DFT results

## LaYGa2 (Amm2)
r²SCAN results
average DOS within approximately ±0.2 eV of the Fermi level: 0.603 states/eV per atom
average Fermi velocity: 2.676 10⁵ m/s
direction-averaged ω_p: 2.315 eV
ρ × λ (directional average): 28.84 10⁻¹⁶ Ω m²